Simulation summary

- ordered Sn₀.₅Ge₀.₁Si₀.₄ [No. 8], B_{Si} defect (next to 4 Sn), 1 out of 12: r²SCAN lattice parameter a 7.311 Å, lattice constant b 21.09 Å, c 4.220 Å, ⟨d⟩ from the doped site to its 4 NNs 2.319 Å, change in average atomic volume -2.656 %
- LaAuZn₂Ge [No. 107], Ni_{Au} defect, 1 out of 5: PET-OMat-S (machine-learned potential) substitution energy E_sub 0.57 eV
- PtAg3 [Pm-3m], Au substituting for Pt, 1 in 8: AM05 substitution energy E_sub -0.41 eV
- (010)-oriented CsBC₂F₈ surface [No. 11], 3.8 Å thin film: HSE computed energy gap 7.10 eV
- (100)-oriented NaBGeO₄ surface [No. 82], 4.8 Å thin film: GGA-PBEsol computed energy gap 4.16 eV
- TiGa [I41/amd], (001) surface, 4.8 Å film: DFT-LDA work function 4.23 eV
- BaMg₂As₂O₈ [No. 148], neutral V_{O} defect (4-fold site), 52-atom supercell: HSE computed largest eigenvalue gap in the neighborhood of the Fermi level 4.687 eV, computed HOMO-LUMO energy gap ΔE_HL 4.687 eV
- ScNi4Au [F-43m], neutral Sc vacancy, 24-atom cell, from the pure elements: BEEF-vdW (remark: doubtful: it includes the strain energy of another functional's geometry) formation energy 4.53 eV
- (100)-oriented MnFe₂Ni₃ surface [No. 12], 3.7 Å thin film: PET-OMat-S (machine-learned potential) surface energy 2.43 J/m2
- Ti₂TaW₂Mo₄ [No. 12]: r2SCAN+rVV10+SOC (remark: doubtful: it includes the strain energy of another functional's geometry) E_f -0.11 eV per atom
- (100)-oriented Ca₃Cu₂Al₇ surface [No. 12], 9.0 Å thin film: r²SCAN surface energy 1.05 J/m2
- EuPO4 [P21/c], neutral Eu interstitial, 24-atom cell: GGA-PBEsol greatest distance moved by any host atom 0.446 Å
- (010)-oriented In₂AlNP₂ surface [No. 44], 9.8 Å thin film: HSE electron affinity (EA) 4.14 eV
- (10-10)-oriented D019 MoIr₃ surface, 4.7 Å thin film: GGA-PBEsol surface energy 3.18 J/m2
- (001)-oriented CaScAuTe₃ surface [No. 11], 9.6 Å thin film: r²SCAN IP 4.86 eV
- (110)-oriented Pd₈AuSn₂ surface [No. 12], 7.8 Å thin film: r²SCAN density of electronic states g(E) within roughly 0.2 eV on either side of the Fermi level 0.434 states/eV per atom
- LaAuZn₂ [No. 63]: r²SCAN V/N 20.5 A^3/atom
- InGa6P3Sb4 [Cm]: HISS computed HOMO-LUMO energy gap ΔE_HL 0.129 eV
- (100)-oriented HgZn₂S₃ surface [No. 44], 3.9 Å thin film: r²SCAN surface energy 0.33 J/m2
- Ti₂Te₃ [No. 148], neutral Te_{Ti} defect (7-fold site), 30-atom supercell: HSE density of electronic states g(E) within roughly 0.4 eV on either side of the Fermi level 0.544 states/eV per atom
- VFe₄Al₃ [No. 123], In_{Al} defect (site 2 of 2), 1 out of 12: PBEsol+DMFT maximum dynamically screened moment of a d shell in the paramagnetic state 0.693 μB, maximum equal-time d-shell moment 1.797 μB
- Sc₃Si₅ [No. 157], neutral V_{Si} defect (6-fold site), Sc-rich case, periodic cell with 24 atoms: MACE-MPA-0 (machine-learned potential) formation energy -0.39 eV
- MgScCo₄B₄ [No. 123]: GGA-PBEsol density of electronic states g(E) within roughly 0.4 eV on either side of the Fermi level 0.432 states/eV per atom
- Ga₃PAs₂ [No. 21]: HSE computed largest eigenvalue gap in the neighborhood of the Fermi level 1.821 eV, computed HOMO-LUMO energy gap ΔE_HL 1.821 eV
- wurtzite MgS [P63mc], (11-20) surface, 6.0 Å film: PET-OMAD-S (machine-learned potential) surface energy 0.60 J/m2
- AmP (americium phosphide) [No. 225], (110) slab, 6.0 Å thin film: PBEsol+D4 work function 3.30 eV
- (010)-oriented InAl₂AsSb₂ surface [No. 44], 12.9 Å thin film: GGA-PBEsol electron affinity (EA) 4.26 eV
- CsHgBrI2 [P21/m], (010) surface, 13.4 Å film: v2-sregTM computed minimum direct energy gap 2.545 eV
- Mg2YAu2 [I4/mmm]: PET-OMat-S (machine-learned potential) V/N 21.7 A^3/atom
- BaSi₄O₉ [No. 188], Be_{Si} defect (4-fold site), 1 out of 8: r²SCAN substitution energy E_sub 5.43 eV
- MnCo₂ [No. 63]: r²SCAN Debye temperature from elastic constants 630.6 K
- BaPt₄In₆ [No. 121]: HSE computed energy gap 0.00 eV